Simulation summary

According to PBEsol, D019 Mn3Ga has a volume of 11.3 Å^3/atom.